Simulation summary

Al diffusion along the (21-31) twin boundary in hcp Ru / RPBE (remark: the same calculation in r2SCAN missed its lab check) / Ea along [-12-1-3], with any defect formation energy included 2.40 eV / activation energy including any defect formation (in the plane, perpendicular to [-12-1-3]) 2.75 eV / activation energy difference relative to bulk diffusion, along the easiest direction -2.03 eV / Qgb − Qv + E_seg (minimum over directions, E_seg < 0 for segregation) -2.59 eV
Zn diffusion along the coincidence interface of Cu(111) with bcc Ta(110), matched at 14:10 surface cells, rotated by 10.2°, Ta strained by 3.1% and -2.7% / r2SCAN (remark: this method missed its lab check; an idealized interface) / Ea along [-101], with any defect formation energy included 1.66 eV / Ea along [1-21], with any defect formation energy included 1.66 eV / activation energy difference relative to bulk diffusion, along the easiest direction -0.24 eV / Qgb − Qv + E_seg (minimum over directions, E_seg < 0 for segregation) -0.31 eV